(001)-oriented CaSrNF surface [Pmmn, orthorhombic] by DD-RSH-CAM, as a correction to r2SCAN => DD-RSH-CAM ionization energy (IE) of the lowest-energy facet 2.27 eV, DD-RSH-CAM electron affinity -1.22 eV
beta-Ge3N4 [P63/m], (11-20) surface by DD-RSH-CAM, as a correction to r2SCAN => DD-RSH-CAM ionization energy (IE) of the lowest-energy facet 7.51 eV, DD-RSH-CAM electron affinity 3.05 eV
Al2Te3 [I-42d], (001) surface by DD-RSH-CAM, as a correction to r2SCAN => DD-RSH-CAM ionization energy (IE) of the lowest-energy facet 7.19 eV, DD-RSH-CAM electron affinity 2.33 eV
(110)-oriented AlBaGeN3 surface [Pmc2_1, orthorhombic] by DD-RSH-CAM, as a correction to r2SCAN => DD-RSH-CAM ionization energy (IE) of the lowest-energy facet 3.29 eV, DD-RSH-CAM electron affinity -0.60 eV